initially bare Al(100), then modified (added Cl: 12.6 per nm²), recoil ejection of AlCl from the surface, kick along the outward normal to the group fragment of 1 Al and 1 Cl as a whole with ligands that it shared with its neighbours, which has 4 Al-Al and 1 Cl-Al bonds to the surface and whose Al lies 3.74 Å below the highest atom, 1.27 nm² cell at 0 K, one trajectory after a recoil of 5.922 eV / r2SCAN molecular dynamics / force pulling the fragment of 1 Al and 1 Cl back (at 13.66 fs): 2.43 eV/Å / force pulling the fragment of 1 Al and 1 Cl back (at 27.33 fs): 1.88 eV/Å / force pulling the fragment of 1 Al and 1 Cl back (at 40.22 fs): 1.20 eV/Å / force pulling the fragment of 1 Al and 1 Cl back (at 59.1 fs): 0.76 eV/Å / force pulling the fragment of 1 Al and 1 Cl back (at 74.43 fs): 0.54 eV/Å / force pulling the fragment of 1 Al and 1 Cl back (at 94.52 fs): 0.65 eV/Å